## amorphous SiO2 with 4.1 OH per nm², reaction O-H* + Hf(MeCp)2Me(OMe) → O-Hf(MeCp)2Me* + MeOH (Hf(MeCp)2Me(OMe) = methoxo(methyl)bis(methylcyclopentadienyl)hafnium) at a full inhibitor layer of bis(dimethylamino)dimethylsilane (bound by SiMe2(NMe2)2 + H* → SiC4H12N* + C2H7N; 2.1 per nm²), less one molecule per cell,, 1.45 nm² cell
r2SCAN+rVV10 results
remark: not checked against measurements; one patch of a glass that a learned potential made; the reference layer relaxed to a lower form; the slab has a lower form
apparent barrier (transition state vs. separated reactants): -0.18 eV
barrier height measured from the adsorbed state: 0.75 eV
transition-state destabilization by the inhibitor (positive if raised), inhibited minus uninhibited surface at their respective best sites: 0.62 eV
ΔE, separated reactants → adsorbed products: -0.45 eV
reaction energy from the separated reactants to the separated products: -0.33 eV